Calculated properties

crystal & space group & system & method & remark & result & measured \\
\hline
NaCl-type SnS & - & - & PBEsol & - & D_calc 5.307 g/cc; average nearest-neighbor distance 2.868 Å; length of lattice vector a 5.736 Å; mean Sn-site bond distance (CN = 6) 2.868 Å & a = 5.8 Å (NaCl type, 298 K); SnS (orthorhombic, Pnma): density 5.08 g/cm³ \\
PtNi7Ge2Si6 & Pm & -1.2% (010) biaxial strain & PBEsol & - & length of lattice vector a 5.161 Å; cell parameter along the b axis 3.441 Å; lattice parameter c 11.22 Å; D_calc 7.660 g/cc; average nearest-neighbor distance 2.292 Å; shortest Si–neighbor distance in the first coordination shell 2.225 Å & - \\
intermetallic Co10NiCu & P3m1 & +0.8% (0001) biaxial strain & PBE & - & highest spin magnetic moment among all atomic sites 1.773 Bohr magnetons; average in-plane stress (tensile positive) 3.350 GPa & - \\
tantalum niobium carbide (TaNbC2) & P-6m2 & - & PET-OMat-S (machine-learned potential) & - & wavenumber of the lowest-lying optical phonon at the Brillouin zone centre (negative if imaginary) 122.0 cm-1 & - \\
wurtzite GaSb & - & - & PBE & - & volume per atom 30.0 A^3/atom & - \\
barium titanium tin oxide (Ba2TiSnO6) & Pmm2 & -2% (001) biaxial strain & CHGNet 0.3.0+D3(BJ) (machine-learned potential) & - & strain energy 9.934 meV/atom; average in-plane stress (tensile positive) -5.973 GPa & - \\
intermetallic IrCo2CuAl2 & P-4m2 & - & PBEsol & not the ground state & formation energy per atom 0.08 eV atom⁻¹ & - \\
strontium lead titanium oxide (Sr2PbTi3O9) & P4/mmm & +1% (001) biaxial strain & PET-MAD-S 1.6 (machine-learned potential) & - & volume per atom 12.1 A^3/atom & - \\
intermetallic ZrWMo & Imma & +1% equibiaxial strain in (001), other strain components zero & PBEsol & - & density of states within about 0.2 eV of the Fermi energy 0.508 states/eV per atom; strain energy 4.854 meV/atom; average in-plane stress (tensile positive) 4.540 GPa & - \\
GaCN2 & P6_3/mmc & - & PBEsol & doubtful & density of states within about 0.2 eV of the Fermi energy 0.154 states/eV per atom & - \\
PdCu2AuSn2 & I4mm & - & PBE & - & formation energy per atom -0.15 eV atom⁻¹ & - \\
In4NPAs2 & R3m & -1.5% uniaxial strain along [0001] & PBE & - & volume per atom 25.1 A^3/atom & - \\
InGa4P3Sb2 & Cm & - & r2SCAN & - & calculated minimum vertical band gap 0.767 eV & - \\
Ba2TiTaO6 & P4/mmm & -1.5% biaxial strain in the (001) plane & MACE-MPA-0 (machine-learned potential) & - & volume per atom 13.6 A^3/atom & - \\
CaPbC2O6 & R-3 & - & MACE-MPA-0 (machine-learned potential) & - & volume per atom 14.0 A^3/atom & - \\
Ge2ZrNbO6 & Amm2 & - & PBE & - & density of states within about 0.2 eV of the Fermi energy 0.345 states/eV per atom & - \\